First-principles data

orthorhombic Rh5Sn (Cmmm, #65) by r²SCAN -> ρ 11.96 g/cm3, E_compound − E_competing phases 36 meV atom⁻¹, cohesive energy (E_coh) 5.21 eV per atom, DOS at the Fermi level 1.13 per eV per atom
orthorhombic LiHgVO4 (Cmcm, #63) by r²SCAN+rVV10 -> ρ 5.99 g/cm3, E_compound − E_competing phases 33 meV atom⁻¹, cohesive energy (E_coh) 4.61 eV per atom
cubic WTc2Si (Fm-3m, #225) by r²SCAN -> ρ 12.11 g/cm3, E_compound − E_competing phases 1 meV atom⁻¹, cohesive energy (E_coh) 6.61 eV per atom, DOS at the Fermi level 0.28 per eV per atom
BaGa2O4 (P63) by r²SCAN -> ρ 5.15 g/cm3, E_compound − E_competing phases 6 meV atom⁻¹, cohesive energy (E_coh) 5.17 eV per atom
orthorhombic HfZrP (Pnma, #62) by r²SCAN -> ρ 9.03 g/cm3, E_compound − E_competing phases 12 meV atom⁻¹, cohesive energy (E_coh) 6.29 eV per atom, DOS at the Fermi level 0.59 per eV per atom
orthorhombic CaLaPt2 (Amm2, #38) by r²SCAN -> ρ 9.85 g/cm3, E_compound − E_competing phases -27 meV atom⁻¹, cohesive energy (E_coh) 5.49 eV per atom, DOS at the Fermi level 0.48 per eV per atom
orthorhombic Ca2CdAs2 (Cmc21, #36) by r²SCAN -> ρ 4.46 g/cm3, E_compound − E_competing phases -54 meV atom⁻¹, cohesive energy (E_coh) 3.32 eV per atom
Mg3Cr2O7 (Cmc21) by r²SCAN+U -> ρ 4.19 g/cm3, E_compound − E_competing phases 108 meV atom⁻¹
tetragonal NiRhSn4 (P4/mmm, #123) by r²SCAN -> ρ 8.54 g/cm3, E_compound − E_competing phases -2 meV atom⁻¹, cohesive energy (E_coh) 4.13 eV per atom, DOS at the Fermi level 0.38 per eV per atom
orthorhombic Tb4RuTe (Pnma, #62) by r²SCAN -> ρ 9.05 g/cm3, E_compound − E_competing phases 11 meV atom⁻¹, DOS at the Fermi level 0.69 per eV per atom
Ti5In2Sb (I4/mmm) by r²SCAN -> ρ 6.70 g/cm3, E_compound − E_competing phases 12 meV atom⁻¹, cohesive energy (E_coh) 4.19 eV per atom, DOS at the Fermi level 0.80 per eV per atom
tetragonal Ta3B2 (P4/mbm, #127) by r²SCAN -> ρ 14.92 g/cm3, E_compound − E_competing phases -33 meV atom⁻¹, cohesive energy (E_coh) 7.95 eV per atom, DOS at the Fermi level 0.24 per eV per atom; vs measured: density 15 g/cm³ (X-ray)
Bi3InS6 (R3m) by r²SCAN+rVV10 -> ρ 6.16 g/cm3, E_compound − E_competing phases 42 meV atom⁻¹, cohesive energy (E_coh) 3.35 eV per atom
rhombohedral Y2CS (R-3m, #166) by r²SCAN+rVV10 -> ρ 4.88 g/cm3, E_compound − E_competing phases -45 meV atom⁻¹, cohesive energy (E_coh) 6.44 eV per atom
hexagonal Ba4Sn9Bi3 (P63/mmc, #194) by r²SCAN+rVV10 -> ρ 7.23 g/cm3, E_compound − E_competing phases 13 meV atom⁻¹, cohesive energy (E_coh) 3.54 eV per atom, DOS at the Fermi level 0.43 per eV per atom
cubic Sc3TaRh4 (Im-3m, #229) by r²SCAN -> ρ 9.23 g/cm3, E_compound − E_competing phases 72 meV atom⁻¹, cohesive energy (E_coh) 6.09 eV per atom, DOS at the Fermi level 0.91 per eV per atom